[DFT-r2SCAN] (120) Zr5Se4 surface (space group I4/m, no. 87): specific surface energy = 0.72 J/m²
[r2SCAN+rVV10] (011) Ag2HgSnSe3S surface (space group P1, no. 1): specific surface energy = 0.41 J/m²
[DFT-PBEsol] CeAu2In (space group Fm-3m), (110) surface: WF = 3.62 eV
[DFT-r2SCAN] Sc3O4Br (space group Cmcm, no. 63): shear modulus = 51 GPa, Young's modulus E = 137 GPa
[DFT-r2SCAN] Ni2Co3O8 (space group Imm2, no. 44) (remark: the magnetic order is undecided): largest site-resolved magnetic moment = 2.39 μ_B, magnetic polarization J = 0.00 T, lowest energy among non-FM spin configurations, referenced to FM = -1 meV per magnetic atom
[r2SCAN+D4] (150) YAlC surface (space group Cmcm, no. 63): WF = 3.48 eV
[DFT-r2SCAN] La8Hf15MoIr16 (space group P-4m2, no. 115), no spin: theoretical density = 12.98 g cm⁻³, cohesion energy = 7.03 eV/atom, DOS(EF) = 0.738 per eV per atom
[DFT-r2SCAN] Ti5Nb3 (space group Pmm2, no. 25): largest site-resolved magnetic moment = 0.92 μ_B, magnetic polarization J = 0.00 T, absolute value of the spin polarization at EF = 0.00 %, lowest energy among non-FM spin configurations, referenced to FM = -48 meV per magnetic atom
[r2SCAN+rVV10] Ni11Ge2Se4 (space group P-4m2, no. 115) (remark: the magnetic order is undecided): largest site-resolved magnetic moment = 0.27 μ_B, magnetic polarization J = 0.00 T, absolute value of the spin polarization at EF = 0.00 %, lowest energy among non-FM spin configurations, referenced to FM = 0.0 meV per magnetic atom
[r2SCAN+rVV10] α-strontium cyanamide: minimum eigenvalue of the hole effective-mass tensor = 0.87 m_0, effective hole mass mh* along the direction of largest mass = 40.91 m_0, abs(Ev↑ − Ev↓) = 0.00 eV, VB1–VB2 splitting at the VBM = 0.00 eV
[DFT-r2SCAN] ZrNbC2 (space group R-3m, no. 166), isolated P impurity: ΔH_sol(P on C site) = 0.74 eV, heat of solution of phosphorus on the carbon sublattice at the solubility limit = 1.89 eV, P_C defect relaxation volume ΔV_rel = 10.6 Å3
[r2SCAN+rVV10] Pa2VS6 (space group C2/m): ΔEf = -1.70 eV/atom